First-principles data

Task: estimate the EAM (force field) result for Pt2AgAu [P2/m] (+2% biaxial strain in the (001) plane).
Answer: lowest optical phonon at the zone centre (negative if imaginary) 40.15 cm⁻¹